Hg3Cu2Pt3 (P4mm, tetragonal), (001) plane strained biaxially by -0.5% | PET-MAD-S 1.6 (machine-learned potential) | ΔE vs. the undeformed cell 0.281 meV/atom | avg. in-plane stress (+ = tension) -0.539 GPa
TaO2 (I4_1/amd, tetragonal) | MACE-MPA-0 (machine-learned potential) | relative energy E_rel (reference: I41/a structure) 11.06 meV/atom